Calculated properties

Ca2Cu2PSb (P-6m2, no. 187)
functional: r2SCAN
N(EF): 0.073 per eV per atom

Sc4RhPt3 (P4/mmm)
functional: r2SCAN
N(EF): 0.53 per eV per atom

Ge2LaPdRh (P4/nmm, no. 129)
functional: r2SCAN
N(EF): 0.40 per eV per atom

BeSiZr (P6_3/mmc, no. 194)
functional: r2SCAN
N(EF): 0.14 per eV per atom

Mn3FeAs2 (Ibam)
functional: r2SCAN
N(EF): 0.31 per eV per atom

Cs3Np2PaS6 (C2/m, no. 12)
functional: r2SCAN+rVV10
N(EF): 0.46 per eV per atom

Co5Ni4Pt4 (I4/m, no. 87)
functional: r2SCAN
N(EF): 0.88 per eV per atom

AuC2STi4 (P-6m2, no. 187)
functional: r2SCAN
N(EF): 0.59 per eV per atom

N2TiZr2 (C2/m, no. 12)
functional: r2SCAN
N(EF): 0.35 per eV per atom

CuLaPt4 (P-6m2, no. 187)
functional: r2SCAN
N(EF): 0.83 per eV per atom

Ag3IrBr7 (Cm)
functional: r2SCAN+rVV10
N(EF): 0.31 per eV per atom

MnNi2 (C2/m, no. 12)
functional: r2SCAN
N(EF): 0.47 per eV per atom

CaMgPt (P-62m, no. 189)
functional: r2SCAN
N(EF): 0.33 per eV per atom

AlCu2Hf2InPd2 (P-4m2, no. 115)
functional: r2SCAN
N(EF): 0.36 per eV per atom

Al5LaNiPt (Imm2, no. 44)
functional: r2SCAN
N(EF): 0.29 per eV per atom

B2Ta2V (P4/mbm, no. 127)
functional: r2SCAN
N(EF): 0.29 per eV per atom